First-principles data

Q: What does HSE06 hybrid DFT give for YZr2N3 (P-3m1)?
A: The average DOS within approximately ±0.2 eV of the Fermi level is 0.225 states/eV per atom.

Task: estimate the GGA-PBEsol result for InGa6N7 (R3m).
Answer: hole conductivity effective mass (directional harmonic mean) 0.501 m_e, VRH shear modulus G 92.64 GPa, isotropic Young's modulus in the Voigt–Reuss–Hill (VRH) scheme 236.6 GPa, C11 324.7 GPa and C12 110.0 GPa

Q: What does r²SCAN+rVV10 give for MgCdPd3Si (R3m)?
A: The average DOS within approximately ±0.4 eV of the Fermi level is 0.259 states/eV per atom.

Task: estimate the HSE06 hybrid DFT result for Sc2InN3 (I4/mmm) (ε_biax = +2.25% in the (001) plane).
Answer: computed minimum direct energy gap 1.691 eV

Task: estimate the r2SCAN meta-GGA result for Ti2NiAu (P4mm) ((100) plane strained biaxially by +2.4%, remaining dimensions unchanged) (remark: without LO-TO splitting).
Answer: highest phonon wavenumber at q = 0 (without LO–TO splitting) 278 1/cm

Q: What does HSE12s give for Y3Sc2Ga2N7 (I4/mmm)?
A: The volume is 12.3 A^3/atom.

Task: estimate the DFT-LDA result for K2InBiBr6 (R3).
Answer: electron effective mass m* 0.54 m_e

Task: estimate the DD-RSH-CAM result for Zn2SnSe4 (I-4) (at 6 GPa).
Answer: computed energy band gap 2.13 eV

Q: What does BEEF-vdW give for Ti3SSe3Te2 (P3m1)?
A: The E_form is -1.00 eV/atom.

Q: What does DFT-LDA give for CdHg6Te7 (R3m)?
A: The computed energy band gap is 0.00 eV.

In experiments on AgCl (rock-salt, Fm-3m), the band gap is 3.2 eV (300 K, indirect).
Q: What does HISS give for silver(I) chloride (P6_3/mmc)?
A: The computed energy band gap is 3.05 eV.

Q: What does SevenNet-l3i5 (machine-learned potential) give for ordered CdS0.25Te0.625Se0.125 (P1)?
A: The volume is 32.8 A^3/atom.